| compound | space group | case | method | average nearest-neighbour interatomic distance [Å] | shortest La–neighbor distance in the first coordination shell [Å] | maximum distance from La to its first-shell neighbors [Å] |
|---|---|---|---|---|---|---|
| La3Ga2 intermetallic | I4/mmm, No. 139 | (001)-plane biaxial strain: +3%, cell clamped out of plane | DFT (r2SCAN) | 3.265 | 3.235 | 4.163 |